{"compound": "melt-quenched amorphous Hf-O-N (N/(N+O) = 0.5)", "method": "r2SCAN+rVV10", "remark": "a learned potential made the glass", "mean Born effective charge of hafnium [e]": 4.91, "mean Born effective charge of nitrogen [e]": -3.38, "mean Born effective charge of oxygen [e]": -2.74}
{"compound": "melt-quenched amorphous SiAlOx (Si:Al = 68:32)", "method": "r2SCAN+rVV10", "remark": "a learned potential made the glass", "mean Born effective charge of aluminum [e]": 2.62, "mean Born effective charge of oxygen [e]": -1.63, "mean Born effective charge of silicon [e]": 3.17}
{"compound": "amorphous Zn49Sn29Al12Ga10 oxide", "method": "r2SCAN+rVV10", "remark": "a learned potential made the glass", "mean Born effective charge of aluminum [e]": 2.83, "mean Born effective charge of gallium [e]": 2.90, "mean Born effective charge of oxygen [e]": -2.01, "mean Born effective charge of tin [e]": 3.90, "mean Born effective charge of zinc [e]": 2.15}
{"compound": "amorphous As38Ge29Se33", "method": "r2SCAN+rVV10", "remark": "a learned potential made the glass", "mean Born effective charge of arsenic [e]": -0.04, "mean Born effective charge of germanium [e]": 2.01, "mean Born effective charge of selenium [e]": -1.72}
{"compound": "melt-quenched amorphous HfTaSiOx (Hf:Ta:Si = 36:33:31)", "method": "r2SCAN+rVV10", "remark": "a learned potential made the glass", "mean Born effective charge of hafnium [e]": 4.88, "mean Born effective charge of oxygen [e]": -2.19, "mean Born effective charge of silicon [e]": 3.67, "mean Born effective charge of tantalum [e]": 5.62}
{"compound": "melt-quenched amorphous Hf-La-Zr-O-N (cation ratio Hf:La:Zr = 40:36:24, N/(N+O) = 0.25)", "method": "r2SCAN+rVV10", "remark": "a learned potential made the glass", "mean Born effective charge of hafnium [e]": 4.66, "mean Born effective charge of lanthanum [e]": 4.27, "mean Born effective charge of nitrogen [e]": -3.22, "mean Born effective charge of oxygen [e]": -2.66, "mean Born effective charge of zirconium [e]": 4.75}
{"compound": "melt-quenched amorphous La-O-N (N/(N+O) = 0.21)", "method": "r2SCAN+rVV10", "remark": "a learned potential made the glass", "mean Born effective charge of lanthanum [e]": 3.93, "mean Born effective charge of nitrogen [e]": -3.44, "mean Born effective charge of oxygen [e]": -2.75}
{"compound": "melt-quenched amorphous Ge–Se–S (33 at.% Ge, 30 at.% Se and 37 at.% S)", "method": "r2SCAN+rVV10", "remark": "a learned potential made the glass", "mean Born effective charge of germanium [e]": 2.44, "mean Born effective charge of sulfur [e]": -1.36, "mean Born effective charge of selenium [e]": -1.00}
{"compound": "melt-quenched amorphous SiAlPOx (Si:Al:P = 84:10:6)", "method": "r2SCAN+rVV10", "remark": "a learned potential made the glass; the cells have voids", "mean Born effective charge of aluminum [e]": 2.64, "mean Born effective charge of oxygen [e]": -1.58, "mean Born effective charge of phosphorus [e]": 3.47, "mean Born effective charge of silicon [e]": 3.17}
{"compound": "melt-quenched amorphous NbHfZrOx (Nb:Hf:Zr = 39:33:28)", "method": "r2SCAN+rVV10", "remark": "a learned potential made the glass", "mean Born effective charge of hafnium [e]": 5.23, "mean Born effective charge of niobium [e]": 5.93, "mean Born effective charge of oxygen [e]": -2.51, "mean Born effective charge of zirconium [e]": 5.35}
{"compound": "melt-quenched amorphous SiAlZnBaOx (Si:Al:Zn:Ba = 45:23:21:11)", "method": "r2SCAN+rVV10", "remark": "a learned potential made the glass", "mean Born effective charge of aluminum [e]": 2.66, "mean Born effective charge of barium [e]": 2.63, "mean Born effective charge of oxygen [e]": -1.74, "mean Born effective charge of silicon [e]": 3.11, "mean Born effective charge of zinc [e]": 2.00}
{"compound": "amorphous Si25Sb7Te68", "method": "r2SCAN+rVV10", "remark": "a learned potential made the glass", "mean Born effective charge of antimony [e]": 2.58, "mean Born effective charge of silicon [e]": 1.85, "mean Born effective charge of tellurium [e]": -0.96}
{"compound": "melt-quenched amorphous LaTiOx (La:Ti = 64:36)", "method": "r2SCAN+rVV10", "remark": "a learned potential made the glass", "mean Born effective charge of lanthanum [e]": 4.23, "mean Born effective charge of oxygen [e]": -2.54, "mean Born effective charge of titanium [e]": 4.31}
{"compound": "melt-quenched amorphous Hf-Si-La-O-N (cation ratio Hf:Si:La = 52:32:16, N/(N+O) = 0.2)", "method": "r2SCAN+rVV10", "remark": "a learned potential made the glass", "mean Born effective charge of hafnium [e]": 4.65, "mean Born effective charge of lanthanum [e]": 4.22, "mean Born effective charge of nitrogen [e]": -2.75, "mean Born effective charge of oxygen [e]": -2.30, "mean Born effective charge of silicon [e]": 3.38}
{"compound": "amorphous Zr54Hf38Ba8 oxynitride with 50% N", "method": "r2SCAN+rVV10", "remark": "a learned potential made the glass", "mean Born effective charge of barium [e]": 2.93, "mean Born effective charge of hafnium [e]": 4.76, "mean Born effective charge of nitrogen [e]": -3.37, "mean Born effective charge of oxygen [e]": -2.76, "mean Born effective charge of zirconium [e]": 4.90}
{"compound": "amorphous Zn48Mg30In12Ga10 oxide", "method": "r2SCAN+rVV10", "remark": "a learned potential made the glass", "mean Born effective charge of gallium [e]": 2.72, "mean Born effective charge of indium [e]": 3.06, "mean Born effective charge of magnesium [e]": 2.01, "mean Born effective charge of oxygen [e]": -2.00, "mean Born effective charge of zinc [e]": 2.04}
{"compound": "amorphous B58Si18Y18Zn6 oxide", "method": "r2SCAN+rVV10", "remark": "a learned potential made the glass", "mean Born effective charge of boron [e]": 2.28, "mean Born effective charge of oxygen [e]": -1.73, "mean Born effective charge of silicon [e]": 3.29, "mean Born effective charge of yttrium [e]": 3.64, "mean Born effective charge of zinc [e]": 2.08}
{"compound": "melt-quenched amorphous AlZrOx (Al:Zr = 73:27)", "method": "r2SCAN+rVV10", "remark": "a learned potential made the glass", "mean Born effective charge of aluminum [e]": 2.90, "mean Born effective charge of oxygen [e]": -2.07, "mean Born effective charge of zirconium [e]": 4.74}
{"compound": "melt-quenched amorphous Si-Mg-B-O-N (cation ratio Si:Mg:B = 53:39:8, N/(N+O) = 0.27)", "method": "r2SCAN+rVV10", "remark": "a learned potential made the glass", "mean Born effective charge of boron [e]": 1.97, "mean Born effective charge of magnesium [e]": 2.07, "mean Born effective charge of nitrogen [e]": -2.10, "mean Born effective charge of oxygen [e]": -1.80, "mean Born effective charge of silicon [e]": 3.10}
{"compound": "amorphous Sn64Mg29Ga7 oxide", "method": "r2SCAN+rVV10", "remark": "a learned potential made the glass", "mean Born effective charge of gallium [e]": 3.01, "mean Born effective charge of magnesium [e]": 2.12, "mean Born effective charge of oxygen [e]": -2.02, "mean Born effective charge of tin [e]": 3.98}
{"compound": "melt-quenched amorphous Sn–Ge–Se (12 at.% Sn, 16 at.% Ge and 72 at.% Se)", "method": "r2SCAN+rVV10", "remark": "a learned potential made the glass", "mean Born effective charge of germanium [e]": 2.43, "mean Born effective charge of selenium [e]": -1.00, "mean Born effective charge of tin [e]": 2.81}
{"compound": "melt-quenched amorphous HfSiYOx (Hf:Si:Y = 59:29:12)", "method": "r2SCAN+rVV10", "remark": "a learned potential made the glass", "mean Born effective charge of hafnium [e]": 4.79, "mean Born effective charge of oxygen [e]": -2.21, "mean Born effective charge of silicon [e]": 3.48, "mean Born effective charge of yttrium [e]": 3.88}
{"compound": "melt-quenched amorphous LaZrOx (La:Zr = 66:34)", "method": "r2SCAN+rVV10", "remark": "a learned potential made the glass", "mean Born effective charge of lanthanum [e]": 4.15, "mean Born effective charge of oxygen [e]": -2.63, "mean Born effective charge of zirconium [e]": 4.88}
{"compound": "amorphous Si55Y40B5 oxynitride with 43% N", "method": "r2SCAN+rVV10", "remark": "a learned potential made the glass", "mean Born effective charge of boron [e]": 1.94, "mean Born effective charge of nitrogen [e]": -2.46, "mean Born effective charge of oxygen [e]": -2.11, "mean Born effective charge of silicon [e]": 3.15, "mean Born effective charge of yttrium [e]": 3.68}